DFT results

RPBE on r2SCAN geometries predicts that Al in solid solution in NbN [P-6m2, No. 187] (chemical potentials bounded by the elemental phases or spontaneous vacancy formation, competing compounds not considered) (remark: not checked against measurements) has an equilibrium activation energy for diffusion by the interstitial mechanism, relative to its most stable site (Nb-rich limit) of 7.83 eV and an equilibrium activation energy for diffusion by the interstitial mechanism, relative to its most stable site (N-rich limit) of 9.74 eV.
RPBE on r2SCAN geometries gives Pt in solid solution in NiSi [Pnma, No. 62] (chemical potentials bounded by the elemental phases or spontaneous vacancy formation, competing compounds not considered) (remark: not checked against measurements) an equilibrium activation energy for diffusion by the interstitial mechanism, relative to its most stable site (Ni-rich limit) of 3.24 eV and an equilibrium activation energy for diffusion by the interstitial mechanism, relative to its most stable site (Si-rich limit) of 4.16 eV.
optB86b-vdW on r2SCAN geometries predicts that dissolved Co in TaSi2 [P6222] (rich limits set by the pure elements or spontaneous vacancies, ignoring other compounds) (remark: not checked against measurements) has an equilibrium activation energy for diffusion by the interstitial mechanism, relative to its most stable site (Ta-rich limit) of 3.45 eV and an equilibrium activation energy for diffusion by the interstitial mechanism, relative to its most stable site (Si-rich limit) of 3.10 eV.
PBEsol on r2SCAN geometries predicts that dissolved Ti in Mo2N [I41/amd] (rich limits set by the pure elements or spontaneous vacancies, ignoring other compounds) (remark: not checked against measurements; the host's order may not be its lowest; the perfect host can distort, which makes this less sure; a lower, rearranged form of the interstitial may be missing; this route is in doubt) has an equilibrium activation energy for diffusion by the interstitial mechanism, relative to its most stable site (Mo-rich limit) of 7.51 eV and an equilibrium activation energy for diffusion by the interstitial mechanism, relative to its most stable site (N-rich limit) of 7.81 eV.
RPBE on r2SCAN geometries predicts that dissolved Al in WSi2 [I4/mmm] (rich limits set by the pure elements or spontaneous vacancies, ignoring other compounds) (remark: not checked against measurements; may not be converged with the cell's size; this route is in doubt) has an equilibrium activation energy for diffusion by the interstitial mechanism, relative to its most stable site (W-rich limit) of 7.09 eV and an equilibrium activation energy for diffusion by the interstitial mechanism, relative to its most stable site (Si-rich limit) of 6.64 eV.
RPBE on r2SCAN geometries predicts that dissolved Cu in Ti2N [P42/mnm] (rich limits set by the pure elements or spontaneous vacancies, ignoring other compounds) (remark: not checked against measurements) has an equilibrium activation energy for diffusion by the interstitial mechanism, relative to its most stable site (Ti-rich limit) of 0.78 eV and an equilibrium activation energy for diffusion by the interstitial mechanism, relative to its most stable site (N-rich limit) of 2.35 eV.
r²SCAN predicts that dissolved Mn in TaC [Fm-3m] (rich limits set by the pure elements or spontaneous vacancies, ignoring other compounds) (remark: not checked against measurements) has an equilibrium activation energy for diffusion by the interstitial mechanism, relative to its most stable site (Ta-rich limit) of 6.98 eV and an equilibrium activation energy for diffusion by the interstitial mechanism, relative to its most stable site (C-rich limit) of 7.61 eV.
RPBE on r2SCAN geometries gives dissolved Ni in W2C [P-31m] (rich limits set by the pure elements or spontaneous vacancies, ignoring other compounds) (remark: not checked against measurements) an equilibrium activation energy for diffusion by the interstitial mechanism, relative to its most stable site (W-rich limit) of 4.00 eV and an equilibrium activation energy for diffusion by the interstitial mechanism, relative to its most stable site (C-rich limit) of 4.05 eV.
optB86b-vdW on r2SCAN geometries gives Au in solid solution in Ti5Si3 [P63/mcm, No. 193] (chemical potentials bounded by the elemental phases or spontaneous vacancy formation, competing compounds not considered) (remark: not checked against measurements) an equilibrium activation energy for diffusion by the interstitial mechanism, relative to its most stable site (Ti-rich limit) of 2.21 eV and an equilibrium activation energy for diffusion by the interstitial mechanism, relative to its most stable site (Si-rich limit) of 1.69 eV.
RPBE on r2SCAN geometries predicts that Si in solid solution in TaN [P-6m2, No. 187] (chemical potentials bounded by the elemental phases or spontaneous vacancy formation, competing compounds not considered) (remark: not checked against measurements) has an equilibrium activation energy for diffusion by the interstitial mechanism, relative to its most stable site (Ta-rich limit) of 7.66 eV and an equilibrium activation energy for diffusion by the interstitial mechanism, relative to its most stable site (N-rich limit) of 9.06 eV.
r²SCAN predicts that W in solid solution in TiB2 [P6/mmm, No. 191] (chemical potentials bounded by the elemental phases or spontaneous vacancy formation, competing compounds not considered) (remark: not checked against measurements; may not be converged with the cell's size; this route is in doubt) has an equilibrium activation energy for diffusion by the interstitial mechanism, relative to its most stable site (Ti-rich limit) of 12.67 eV and an equilibrium activation energy for diffusion by the interstitial mechanism, relative to its most stable site (B-rich limit) of 16.03 eV.
r²SCAN gives dissolved Mo in CoSi2 [Fm-3m] (rich limits set by the pure elements or spontaneous vacancies, ignoring other compounds) (remark: not checked against measurements) an equilibrium activation energy for diffusion by the interstitial mechanism, relative to its most stable site (Co-rich limit) of 3.09 eV and an equilibrium activation energy for diffusion by the interstitial mechanism, relative to its most stable site (Si-rich limit) of 2.86 eV.
optB86b-vdW on r2SCAN geometries predicts that Ta in solid solution in TiSi2 [Fddd, No. 70] (chemical potentials bounded by the elemental phases or spontaneous vacancy formation, competing compounds not considered) (remark: not checked against measurements; a lower, disordered structure isn't counted; this route is in doubt) has an equilibrium activation energy for diffusion by the interstitial mechanism, relative to its most stable site (Ti-rich limit) of 4.06 eV and an equilibrium activation energy for diffusion by the interstitial mechanism, relative to its most stable site (Si-rich limit) of 5.72 eV.
r²SCAN gives Mo in solid solution in Nb2N [P-31m, No. 162] (chemical potentials bounded by the elemental phases or spontaneous vacancy formation, competing compounds not considered) (remark: not checked against measurements; a lower, disordered structure isn't counted; this route is in doubt) an equilibrium activation energy for diffusion by the interstitial mechanism, relative to its most stable site (Nb-rich limit) of 6.88 eV and an equilibrium activation energy for diffusion by the interstitial mechanism, relative to its most stable site (N-rich limit) of 8.46 eV.
optB86b-vdW on r2SCAN geometries predicts that dissolved Mg in TiC [Fm-3m] (rich limits set by the pure elements or spontaneous vacancies, ignoring other compounds) (remark: not checked against measurements) has an equilibrium activation energy for diffusion by the interstitial mechanism, relative to its most stable site (Ti-rich limit) of 6.02 eV and an equilibrium activation energy for diffusion by the interstitial mechanism, relative to its most stable site (C-rich limit) of 6.88 eV.
optB86b-vdW on r2SCAN geometries predicts that Sn in solid solution in ZrN [Fm-3m, No. 225] (chemical potentials bounded by the elemental phases or spontaneous vacancy formation, competing compounds not considered) (remark: not checked against measurements) has an equilibrium activation energy for diffusion by the interstitial mechanism, relative to its most stable site (Zr-rich limit) of 9.22 eV and an equilibrium activation energy for diffusion by the interstitial mechanism, relative to its most stable site (N-rich limit) of 12.04 eV.
PBEsol on r2SCAN geometries gives Ru in solid solution in ZrC [Fm-3m, No. 225] (chemical potentials bounded by the elemental phases or spontaneous vacancy formation, competing compounds not considered) (remark: not checked against measurements) an equilibrium activation energy for diffusion by the interstitial mechanism, relative to its most stable site (Zr-rich limit) of 5.11 eV and an equilibrium activation energy for diffusion by the interstitial mechanism, relative to its most stable site (C-rich limit) of 6.08 eV.
PBEsol on r2SCAN geometries gives Si in solid solution in Ta2C [P-3m1, No. 164] (chemical potentials bounded by the elemental phases or spontaneous vacancy formation, competing compounds not considered) (remark: not checked against measurements) an equilibrium activation energy for diffusion by the interstitial mechanism, relative to its most stable site (Ta-rich limit) of 5.04 eV and an equilibrium activation energy for diffusion by the interstitial mechanism, relative to its most stable site (C-rich limit) of 5.26 eV.
optB86b-vdW on r2SCAN geometries predicts that Zn in solid solution in HfN [Fm-3m, No. 225] (chemical potentials bounded by the elemental phases or spontaneous vacancy formation, competing compounds not considered) (remark: not checked against measurements) has an equilibrium activation energy for diffusion by the interstitial mechanism, relative to its most stable site (Hf-rich limit) of 7.75 eV and an equilibrium activation energy for diffusion by the interstitial mechanism, relative to its most stable site (N-rich limit) of 9.41 eV.
r²SCAN gives Ru in solid solution in Ta4N3 [I4/mmm, No. 139] (ordered alloy, rich limits from the elemental phases or the onset of spontaneous vacancy formation, competing phases neglected) (remark: not checked against measurements; this route is in doubt) an equilibrium activation energy for diffusion by the interstitial mechanism, relative to its most stable site (Ta-rich limit) of 7.04 eV and an equilibrium activation energy for diffusion by the interstitial mechanism, relative to its most stable site (N-rich limit) of 7.33 eV.
optB86b-vdW on r2SCAN geometries gives Co in solid solution in Hf [P63/mmc, No. 194] (remark: the same calculation in r2SCAN missed its lab check; this route is in doubt) a Q_int (equilibrium, from the most stable site) of 0.59 eV.
RPBE on r2SCAN geometries gives Mo in solid solution in TiN [Fm-3m, No. 225] (chemical potentials bounded by the elemental phases or spontaneous vacancy formation, competing compounds not considered) (remark: not checked against measurements) an equilibrium activation energy for diffusion by the interstitial mechanism, relative to its most stable site (Ti-rich limit) of 9.12 eV and an equilibrium activation energy for diffusion by the interstitial mechanism, relative to its most stable site (N-rich limit) of 10.88 eV.
r²SCAN predicts that Co in solid solution in Ta [Im-3m, No. 229] (remark: this method missed its lab check) has a Q_int (equilibrium, from the most stable site) of 2.50 eV.
RPBE on r2SCAN geometries gives Al in solid solution in MoC [P-6m2, No. 187] (chemical potentials bounded by the elemental phases or spontaneous vacancy formation, competing compounds not considered) (remark: not checked against measurements) an equilibrium activation energy for diffusion by the interstitial mechanism, relative to its most stable site (Mo-rich limit) of 4.59 eV and an equilibrium activation energy for diffusion by the interstitial mechanism, relative to its most stable site (C-rich limit) of 4.96 eV.